formula; symmetry; functional; remark; structural energy difference relative to the Cmc21 form [meV per atom]
tin monoxide; F-43m, cubic; LDA; doubtful; 381.6